Computed values

formula, symmetry, system, method, remark, result
HfSiO4, Cmmm, "P substituting for O (next to 1 Si), 25% P", DFT-r2SCAN, -, calculated E_LUMO − E_HOMO 0.117 eV
Hf₃S₄Se₂, #164, "arsenic substituting for sulfur (site 1 of 2), As doping level: 25%", DFT-HSE06, -, calculated E_LUMO − E_HOMO 0.000 eV
ordered Sc₀.₂₅In₀.₇₅N, #221, "neutral scandium self-interstitial, periodic cell with 32 atoms", DFT-PBEsol, -, calculated E_LUMO − E_HOMO 0.000 eV
Na₃In₂CoO₆, #12, "nitrogen substituting for oxygen (6-fold site), N doping level: 5.56%", DFT-HSE06, -, calculated E_LUMO − E_HOMO 1.964 eV; net spin magnetisation per cell 1 μ_B; largest atomic spin magnetic moment 0.475 μ_B
In₃Ga₂Al₃N₈, #6, "carbon substituting for nitrogen (site 5 of 8), C doping level: 12.5%", DFT-HSE06, -, calculated E_LUMO − E_HOMO 0.000 eV
In₄GaP₄As, #8, "neutral arsenic antisite on the phosphorus site (site 1 of 4), periodic cell with 30 atoms", DFT-PBE, -, calculated E_LUMO − E_HOMO 0.000 eV
Sn3Ge4Si3, Cm, "neutral Ge-on-Si antisite (next to 1 Ge and 3 Si), 30-atom cell", DFT (LDA), -, calculated E_LUMO − E_HOMO 0.000 eV
SnSSe, P3m1, "Sb substituting for Sn (next to 6 S), 1 in 8", PBE+D3(BJ), -, calculated E_LUMO − E_HOMO 0.000 eV
Bi₄P₂Te₅Se, #156, -, DFT-HSE06, -, calculated E_LUMO − E_HOMO 0.153 eV
HfSn₂S₅Se, #156, "neutral tin self-interstitial, periodic cell with 36 atoms", DFT (LDA), -, calculated E_LUMO − E_HOMO 0.000 eV
In₃Al₂P₃As₂, #160, "tellurium substituting for arsenic (next to 1 Al and 3 In), Te doping level: 25%", DFT-r2SCAN, -, calculated E_LUMO − E_HOMO 0.000 eV
GaAlSb2, Pm, "neutral Sb vacancy (site 3 of 6), 24-atom cell", WC, -, calculated E_LUMO − E_HOMO 0.000 eV
ordered Sn₀.₅Si₀.₅O₂, #20, "fluorine substituting for oxygen (site 1 of 2), 1 in every 16 substituted", DFT-HSE06, -, calculated E_LUMO − E_HOMO 1.855 eV; net spin magnetisation per cell 1 μ_B; largest atomic spin magnetic moment 0.451 μ_B
polar orthorhombic ZrO₂, -, "neutral missing zirconium atom, periodic cell with 24 atoms", DFT-PBEsol, -, calculated E_LUMO − E_HOMO 0.000 eV
Sn5Si3, P-43m, "P substituting for Si, 1 in 12", DFT-PBEsol, -, calculated E_LUMO − E_HOMO 0.000 eV
ordered WSe₁.₅Te₀.₅, #156, "antimony substituting for selenium (site 2 of 3), Sb doping level: 16.7%", WC, -, calculated E_LUMO − E_HOMO 0.000 eV
Hf₂SnSiO₈, #119, "neutral missing hafnium atom (8-fold site), periodic cell with 24 atoms", HSE06@PBE, -, calculated E_LUMO − E_HOMO 3.050 eV
Ca₂WMoO₈, #5, "nitrogen substituting for oxygen (site 1 of 4), N doping level: 6.25%", PBE0@PBE, -, calculated E_LUMO − E_HOMO 2.827 eV; net spin magnetisation per cell 1 μ_B; largest atomic spin magnetic moment 0.249 μ_B
Cd₃SSeTe, #156, "iodine substituting for sulfur (site 1 of 2), I doping level: 25%", DFT (LDA), -, calculated E_LUMO − E_HOMO 0.000 eV
GeSb2Se2Te2, R3m, "S substituting for Se (6-fold site), 1 in 8", r2SCAN+rVV10, -, calculated E_LUMO − E_HOMO 0.140 eV
ordered Hf₀.₇₅Zr₀.₂₅Se₂, #164, "iodine substituting for selenium (site 1 of 4), I doping level: 12.5%", DFT-r2SCAN, -, calculated E_LUMO − E_HOMO 0.000 eV
ordered Ge₀.₁Si₀.₉, #8, "neutral missing silicon atom (site 9 of 9), periodic cell with 30 atoms", mBJ, -, calculated E_LUMO − E_HOMO 0.000 eV
In2GaAlN4, I-4, "neutral In vacancy (site 1 of 2), under +1.5% of biaxial strain in the (001) plane, 32-atom cell", PBE+D3, -, calculated E_LUMO − E_HOMO 0.000 eV; calculated largest E_g near the Fermi energy 0.246 eV
Cd₂ZnS₃, #156, "antimony substituting for sulfur (next to 4 Cd), 1 in every 12 substituted", DFT-PBEsol, "doubtful: the moment doesn't fit the electron count, so bands are partly filled on this k-mesh", calculated E_LUMO − E_HOMO 0.000 eV
vacancy-ordered double perovskite Cs₂PtI₆, -, "tellurium substituting for iodine, Te doping level: 16.7%", DFT-HSE06, -, calculated E_LUMO − E_HOMO 0.000 eV; net spin magnetisation per cell 1 μ_B; largest atomic spin magnetic moment 0.494 μ_B
In₃GaAlSb₅, #8, "cadmium substituting for indium (site 1 of 3), 1 in every 9 substituted", DFT-PBE, -, calculated E_LUMO − E_HOMO 0.000 eV
wurtzite InN, #186, "silicon substituting for nitrogen, Si doping level: 12.5%", DFT (LDA), -, calculated E_LUMO − E_HOMO 0.000 eV
GeSb2Se4, R3m, "As substituting for Se (next to 3 Sb), 1 in 16", rev-vdW-DF2, -, calculated E_LUMO − E_HOMO 0.000 eV
ordered Mg₀.₂₅Zn₀.₇₅O, #156, "iron substituting for zinc (site 1 of 3), 1 in every 12 substituted", DFT-HSE06, -, calculated E_LUMO − E_HOMO 0.000 eV; net spin magnetisation per cell 4.014 μ_B; largest atomic spin magnetic moment 3.608 μ_B
InAlPSb, Pmm2, "Zn substituting for In, 1 in 8", DFT-PBE, -, calculated E_LUMO − E_HOMO 0.000 eV
calcite-type InBO₃, -, "neutral missing boron atom, periodic cell with 40 atoms", PBE0, -, calculated E_LUMO − E_HOMO 2.457 eV; net spin magnetisation per cell 3 μ_B; largest atomic spin magnetic moment 0.910 μ_B
ordered Si₀.₅Ge₀.₅, #156, "neutral missing silicon atom (site 2 of 6), periodic cell with 48 atoms", DFT-HSE06, "doubtful: the moment doesn't fit the electron count, so bands are partly filled on this k-mesh", calculated E_LUMO − E_HOMO 0.000 eV; net spin magnetisation per cell 1 μ_B; largest atomic spin magnetic moment 0.173 μ_B